PET-MAD-S 1.6 (machine-learned potential) predicts that tetragonal Li2RaTiSe4 (I-42m, #121) has a lowest zone-centre optic mode frequency (negative when imaginary) of 56.99 cm⁻¹.

MACE-MPA-0 (machine-learned potential) predicts that monoclinic Na2YLaTe4 (P2/m, #10) has a Voigt–Reuss–Hill shear modulus of 16.00 GPa, a VRH-averaged elastic modulus E of 39.46 GPa, a Poisson's ratio (Voigt–Reuss–Hill average) of 0.233, a v_L (polycrystal) of 3.096 km/s, a transverse sound velocity v_t of the polycrystalline aggregate of 1.826 km/s and a θ_D^el of 186.1 K.

PET-OMat-S (machine-learned potential) predicts that MgRhSi2 (P21/m) has a lowest zone-centre optic mode frequency (negative when imaginary) of 98.75 cm⁻¹.

TPSS gives monoclinic CO2 (Cc, #9) a calculated minimum direct band gap of 7.532 eV.

rVV10 predicts that tetragonal Mn2Ir4TlAl (P4/mmm, #123) (remark: not the ground state) has a lowest zone-centre optic mode frequency (negative when imaginary) of 84.79 cm⁻¹.

DFT-PBEsol gives orthorhombic SnGe2SiO8 (Cmmm, #65) (uniaxial [010] strain of +0.8%) a calculated band gap of 1.72 eV.

PBE0@PBE gives CsLaSn2O6 (P4/mmm) (-1.5% uniaxial strain along [001]) a calculated minimum direct band gap of 3.798 eV.

DFT-r2SCAN predicts that monoclinic Sr2Cu6Sn (C2/m, #12) has a cell volume per atom of 18.5 Å^3/atom.

DFT-PBEsol predicts that Zr3Pt2Si4 (C2/m) has a cell volume per atom of 16.5 Å^3/atom.

r2SCAN0 gives C7H5P (Pc) (+1% uniaxial strain along [010]) (remark: doubtful: the cell may not be fully relaxed) a calculated minimum direct band gap of 5.051 eV.

DFT-HSE06 gives rhombohedral CrRuCo4Al2 (R-3m, #166) (remark: doubtful: the cell isn't fully relaxed) a calculated band gap of 0.00 eV.

r2SCAN+D3(BJ) gives cubic C6N4 (Pm-3m, #221) a Voigt–Reuss–Hill shear modulus of 351.4 GPa, a VRH-averaged elastic modulus E of 812.3 GPa, a relative energy vs. the P21/c polymorph of -271.8 meV per atom, a Poisson's ratio (Voigt–Reuss–Hill average) of 0.156 and a v_L (polycrystal) of 16.20 km/s.

DFT-r2SCAN gives tetragonal Ba2Fe2OSe2H2 (I4/mmm, #139) a net magnetic moment μ of 0.89 μB/atom.

HISS gives tetragonal USbS (I4/mmm, #139) a calculated band gap of 0.00 eV.

rev-vdW-DF2 predicts that Sr2TeI2 (R-3m) (remark: without LO-TO splitting) has an ω_max(Γ) of 151 cm⁻¹.

DFT-PBEsol gives trigonal SnGe5Se5Te (P3m1, #156) a cell volume per atom of 23.1 Å^3/atom.

vdW-DF3-opt1 gives Ta2Mo2S7Te (P3m1) a density of states within about 0.4 eV of the Fermi energy of 0.366 states/eV per atom.

rVV10 gives MnCo3 (P-6m2) (remark: doubtful) a calculated band gap of 0.00 eV.

PET-OMat-S (machine-learned potential) gives cubic Mn3Ni (Pm-3n, #223) a lowest zone-centre optic mode frequency (negative when imaginary) of 144.7 cm⁻¹.

DFT-r2SCAN predicts that ScB4N5 (I-4) has a c13 of 207.5 GPa, a c33 of 528.6 GPa, a c44 of 170.4 GPa, a Poisson's ratio (Voigt–Reuss–Hill average) of 0.285, a v_L (polycrystal) of 11.72 km/s and a transverse sound velocity v_t of the polycrystalline aggregate of 6.422 km/s.

GFN1-xTB (tight binding) gives monoclinic Ga2Al4P5As (Cm, #8) (biaxial ε_∥ = +1%, (001) plane) an E(ε) − E(0) of 1.575 meV per atom and a direction-averaged in-plane stress σ_ip (positive for tension) of 1.138 GPa.

PET-OMat-S (machine-learned potential) predicts that AlB6Sb7 (R3) has a cell volume per atom of 19.9 Å^3/atom.

DFT-r2SCAN gives tetragonal CsNa2AsSe4 (I-42m, #121) (constrained to the CsNa2SbSe4 lattice) a Voigt–Reuss–Hill shear modulus of 8.17 GPa, a VRH-averaged elastic modulus E of 20.86 GPa, a c11 of 32.40 GPa, a c12 of 12.56 GPa and a c13 of 8.45 GPa.

DFT-PBEsol gives monoclinic Ru3CoCu6Al2 (Cm, #8) (uniaxial [010] strain of +4.5%) a net magnetic moment μ of 0.16 μB/atom.

DFT-PBEsol gives hexagonal ScCu2Al3 (P6/mmm, #191) (constrained to the YCu2Al3 lattice) an average nearest-neighbour interatomic distance of 2.610 Å and a ⟨d⟩ from the Sc site to its 18 NNs of 3.232 Å.

DFT-PBEsol predicts that monoclinic Ga4In4As6BiSb (Pm, #6) has a formation energy of -0.12 eV atom⁻¹.

SevenNet-0 (machine-learned potential) predicts that trigonal PdRuF6 (P3, #143) has a bulk modulus K of 19 GPa.

r2SCAN+D3(BJ) gives trigonal Ga2Al4AsSb5 (P3m1, #156) a calculated minimum direct band gap of 0.633 eV.

DFT-PBEsol gives LaNiSn2 (Cmcm) a cell volume per atom of 22.8 Å^3/atom.

DFT-HSE06 predicts that monoclinic ZrCo3Ge2Si2 (Pm, #6) has a density of states within about 0.2 eV of the Fermi energy of 0.390 states/eV per atom.

PET-OMat-S (machine-learned potential) gives tetragonal TaAuCu (P4/nmm, #129) a c11 of 232.3 GPa, a c12 of 133.1 GPa, a c13 of 125.8 GPa, a c33 of 187.2 GPa and a c44 of 38.89 GPa.

r2SCAN+rVV10 gives C28H32CdO9 (C2) (at 1.5 GPa) an electron effective mass m* of 2.86 m_0.